DFT results

formula; functional; calculated lower sheet's gap [eV]; calculated upper sheet's gap [eV]
1L-MoSi₂N₄/1L-MoSTe; HSE06 with r2SCAN's spin-orbit shift; 1.49; 2.40